Formula  Case  Theory  Result
the gas-phase ligand exchange IrF6 + Ga(CH3)3 → Ir(CH3)F5 + Ga(CH3)2F  -  ωB97X-D3(BJ)  length of the new iridium–carbon bond in the first reaction product 2.06 Å; Mayer bond order (MBO) of the newly formed Ir–C bond in the first product 0.98; partial atomic charge (Hirshfeld) on Ir in product 1 0.80 e; new Ga–F bond length in the second product 1.78 Å; Mayer bond order of the new Ga-F bond in the second product 0.93; charge on the gallium centre in the second product by Hirshfeld partitioning 0.59 e
transition state of the gas-phase ligand exchange Ir(CH2CHCHCH2)Cp + Al(CH3)3 → Ir(CH2CHCHCH2)(CH3) + Al(CH3)2Cp  singlet path, step 1 of 2  ωB97X-D3(BJ)  length of the Ir–C bond that is cleaved in the reaction 2.18 Å; MBO(Ir–C) for the bond broken during the reaction 1.45; length of the Al–C bond that is cleaved in the reaction 2.00 Å; MBO(Al–C) for the bond broken during the reaction 0.93; r(Ir–C) for the bond made in the reaction 2.75 Å; MBO(Ir–C) for the bond formed during the reaction 0.17
transition state of the gas-phase protolysis Ir(CH2CHCHCH2)Cp + HCOOH → Ir(CH2CHCHCH2)(HCOO) + CpH  singlet path  ωB97X-D3(BJ)  d(Ir–C) of the breaking bond 2.28 Å; breaking-bond Ir-C MBO 0.91; d(H–O) of the breaking bond 1.26 Å; breaking-bond H-O MBO 0.42; Ir-O distance (forming bond) 2.13 Å; Mayer bond index for the forming Ir-O bond 0.37